DFT results

YAg2In in Fm-3m was studied in r2SCAN meta-GGA, where its calculated band gap equals 0.00 eV. cubic ordered Ba0.75Ca0.25O in Pm-3m was studied in HSE06 hybrid DFT, where its calculated band gap equals 3.41 eV. Within rev-vdW-DF2, monoclinic ordered As2S1.5Te1.5 in Cm is found to have a calculated band gap of 0.37 eV. Within HSE06 hybrid DFT, Ag4Cu2AsPSe8 in C2 is found to have a calculated band gap of 0.76 eV.